Calculations on CsTaS3 [P6_3mc] with HSE yield a calculated minimum vertical gap between the valence and conduction bands of 1.06 eV.

Calculations on TaNbTe2I2 [Cm] with r2SCAN+rVV10 yield a volume per atom of 29.0 Å^3/atom.

Calculations on Ti2TcIn [P4/mmm] with r²SCAN yield a ρ of 7.62 g/cm³, an energy relative to the most stable decomposition products of -13 meV per atom, a cohesive energy (E_coh) of 4.97 eV/atom and a DOS at the Fermi level of 0.33 per eV per atom.

Calculations on Ti2PoS3 [P-6m2] (wavelength: 633, thickness: 10) with r²SCAN yield a minimum plasma frequency over polarization directions of 0.82 eV, a reflectivity at 633 nm of 45 %, a plasmonic quality factor −ε1/ε2 at 633 nm of 0.27, a CIELAB L* of 66, an a* (+ red, − green) of 10 and a CIELAB b* of -6.

With r²SCAN, we obtain for La2TeF4 [R-3m] a ρ of 6.31 g/cm³, an energy relative to the most stable decomposition products of -12 meV per atom and a cohesive energy (E_coh) of 5.85 eV/atom.

With r²SCAN, we obtain for Li2CaGeO4 [I-42m] an effective mass of electrons of 0.49 m_0.

With r²SCAN, we obtain for Na6CdTe4 [P6_3mc] an electronic contribution to the dielectric constant of 4.61.

With harmonic phonons (r2SCAN, with PBEsol+U's Born charges), we obtain for Li4Cu2NiO5 [C2/m] a lowest zone-centre optical mode frequency calculated with r2SCAN (negative if imaginary) of 76 1/cm, a highest zone-centre mode frequency from r²SCAN, neglecting LO–TO splitting of 671 1/cm, a lowest phonon frequency at cell-doubling wave vectors from r2SCAN (negative values denote imaginary modes) of 39 1/cm, a largest imaginary phonon frequency (r2SCAN, given as negative, 0 if none) of 0 1/cm, an upper limit of the r2SCAN phonon spectrum of 767 1/cm and an average phonon frequency ⟨ω⟩ calculated with r2SCAN of 388 1/cm.

Calculations on Ba2FeAuO5 [Pmmm] with r²SCAN yield a calculated band gap Eg of 0.00 eV.

Calculations on cubic CsSnBr3 [Pm-3m] with r2SCAN+rVV10, averaged at 300 K yield a mean hole effective mass mh* of 0.05 m_0.

With r²SCAN, we obtain for Ba2SrN3H3 [I4mm] a calculated band gap Eg of 2.06 eV.

Calculations on ScPtAl [Pnma] with GGA-PBE yield a volume per atom of 17.7 Å^3/atom.

Calculations on ScI3Cl2 [C2/m] with r2SCAN+rVV10 yield a ρ of 3.57 g/cm³, an energy relative to the most stable decomposition products of 102 meV per atom and a cohesive energy (E_coh) of 3.20 eV/atom.

With HSE, we obtain for BeO [F-43m] an enthalpy of formation of -2.86 eV/atom. As measured, BeO (α, P63mc) has a formation enthalpy of -145.4 kcal/mol, or -3.153 eV/atom (298 K).

Calculations on half-Heusler TiFeSb with GGA-PBE yield a largest local moment of 1.24 μ_B, a magnetic polarization J of 0.21 T, a modulus of the electron spin polarization P(EF) of 74 % and an energy of the lowest non-ferromagnetic order relative to the ferromagnetic state of 33 meV per magnetic atom.

Calculations on CuPSe3 [R-3] with r²SCAN yield a volume per atom of 22.9 Å^3/atom.